Simulation summary

CuAu-I ordered InGaAs2 (P-4m2), Si on Ga's site next to interstitial H, In and Ga in alternate (001) planes (the real alloy is mostly random), charge 0, Cs symmetry, local vibrational mode: the highest of 5, mainly a stretch of Si-H
functional: r2SCAN
harmonic frequency ω: 1946 cm⁻¹
vibrational wavenumber in the harmonic approximation using a cell with 64 sites and a single k point: 1952 cm⁻¹
harmonic frequency with the defect's H replaced by D: 1397 cm⁻¹
harmonic vibrational frequency with silicon-30 substituted for the defect's silicon-28 atom: 1945 cm⁻¹

t-phase HfO2 (P42/nmc) with 18.8% Fe (cation-site basis) and 4.69% compensating O vacancies (O-site basis), fully relaxed, single Hf26Fe6O61 SQS
functional: r2SCAN
remark: not checked against measurements; the tetragonal cell is distorted, and is tetragonal only on average
average high-frequency dielectric constant ε∞: 4.97

amorphous multicomponent oxide with In, Ga and Zn cations in a mole ratio of 3:1:2, In atom (bonded to 6 O; 2.45 Å from the defect) at interstitial H (charge -1; as a hydroxyl; nearest metals Zn at 2.2 Å, In at 2.5 Å, In at 2.7 Å, Ga at 3.3 Å and Ga at 3.3 Å)
functional: HSE06 on r2SCAN geometries
remark: such values missed their lab check, which had only other elements; a learned potential made the glass; the structure isn't a minimum in HSE06; it may ionize in a larger cell; metals trap two of the electrons, and in HSE06 such forms are almost never as stable as charge +1; includes a lasting rearrangement of the glass
quadrupole coupling constant C_Q of ¹¹⁵In: 311 MHz

amorphous InGaZnO4 (cooled at 270 K/ps), O atom (bonded to 2 In and 2 Zn; 2.79 Å from the defect) at interstitial H (charge +1; as a hydroxyl; nearest metals Zn at 2.4 Å, In at 2.6 Å, Ga at 2.6 Å, In at 2.8 Å and In at 2.9 Å)
functional: r2SCAN
remark: not checked against measurements; a learned potential made the glass; without the cell's charged background, about 0.2 eV higher per unit of positive charge; with the core hole its sign may differ
initial-state chemical shift of the O 1s binding energy from its mean in the defect-free film: -0.52 eV
initial-state ΔBE(O 1s) vs. the same atom without the defect: -0.02 eV

monoclinic HfO2, space group P21/c, with Ti substituted on 9.38% of the cation sublattice, fully relaxed, single Hf29Ti3O64 SQS
functional: r2SCAN+rVV10
density ρ: 9.735 g/cc
effective frequency of the polar phonons: 339 cm⁻¹

RhAl (Pm-3m), slip by [001] on (110), under 2% tensile biaxial strain in the plane
functional: LDA on r2SCAN geometries
remark: not checked against measurements
unstable SFE with out-of-plane relaxation only: 1547 mJ/m²

SiGe (F-43m), recoiling Si atom, bonded to 4 Ge, 144-atom cell at 0 K, kicked about 3° off [111], 3° from pointing at a bonded neighbour, on a line that passes 0.1 Å from the Ge atom 2.4 Å ahead, one trajectory after a recoil of 15.7 eV
functional: r2SCAN molecular dynamics
PKA kinetic energy at t = 412.87 fs: 0.35 eV
PKA kinetic energy at t = 621.26 fs: 0.33 eV
PKA kinetic energy at t = 929.3 fs: 0.04 eV

BF3 adsorbed on bare Rh(111), coverage 1.01 per nm², intact
functional: r2SCAN+rVV10
d_min(F_ads···Rh_surf), nonbonded: 3.02 Å
largest B-F bond length change upon adsorption: 0.006 Å